Computed values

Within DFT (PBEsol), La5Si5I3 [C2/m, No. 12] (-2% biaxial strain in the (001) plane) is found to have a N(E) within ~0.4 eV of E_F of 0.376 states/eV per atom, a strain energy of 5.656 meV per atom and an average in-plane stress (tensile positive) of -1.641 GPa.

TaW3S2Se6 [Pm] (-1.5% uniaxial strain along [001]) was studied in PBE+D3(BJ), where its N(E) within ~0.4 eV of E_F equals 0.253 states/eV per atom, its strain energy equals 1.303 meV per atom and its uniaxial normal stress (compression negative) equals -1.245 GPa.

Ni3Co2Si10 [C2/m, No. 12] (+2% biaxial strain in the (001) plane) was studied in DFT (PBE), where its N(E) within ~0.4 eV of E_F equals 0.204 states/eV per atom, its strain energy equals 7.554 meV per atom and its average in-plane stress (tensile positive) equals 4.408 GPa.

Within DFT (PBEsol), cobalt(II) orthosilicate [Fd-3m, No. 227] (spins ferromagnetic) is found to have a N(E) within ~0.4 eV of E_F of 0.547 states/eV per atom, a spin polarization P close to the Fermi level of -99.23 % and a maximum local spin moment of 2.530 μ_B. Measurements on Co2SiO4 (Pnma) find an ordered moment of 3.9 μB (for Co, 4.2 K, Co1 (4a) site, neutron diffraction).